First-principles data

- BeI2 (I41/acd), (213) surface: r2SCAN+rVV10 surface energy 0.22 J/m2